Simulation summary

Q: What does rev-vdW-DF2 give for the c-C5* → CCCCC* step on the Mo (110) facet (ring-C5: a ring of bare carbon atoms) (remark: not checked against measurements)?
A: The reaction energy with each species adsorbed separately is -1.26 eV.

Task: estimate the RPBE//rev-vdW-DF2 result for CH2OH(ads) → CHOH(ads) + H(ads) on the Ru(10-15) surface (remark: not checked against measurements).
Answer: reaction energy with each species adsorbed separately -0.17 eV